Simulation summary

Q: What does rev-vdW-DF2//r²SCAN+rVV10 give for the reaction [C5H7O2]* + Ru(EtCp)2 → EtCp* + [C5H7O2]Ru(EtCp)* (Ru(EtCp)2 = bis(ethylcyclopentadienyl)ruthenium) at a full inhibitor layer of acetylacetone (enol) (bound by Hacac → C5H7O2* + ½ H2; 3.3 per nm²), less one molecule per cell, on bare Mo(110) (1.54 nm² cell) (remark: not checked against measurements; from a constrained structure, not a true saddle; the reference layer relaxed to a lower form)?
A: The transition-state energy (relative to the separated reactants) is 4.35 eV and the activation barrier (from the adsorbed state) is 5.08 eV.

Q: What does r²SCAN+rVV10//rev-vdW-DF2 give for SiH3OC(CF3)(CHC(CF3)(O)) adsorbed on the Cu(111) surface (remark: the same calculation in rev-vdW-DF2 missed its lab check on binding energies)?
A: The harmonic free energy of adsorption at 10 Pa (200 °C) is -0.07 eV, the harmonic free energy of adsorption at 10 Pa (300 °C) is 0.23 eV and the harmonic free energy of adsorption at 10 Pa (400 °C) is 0.52 eV.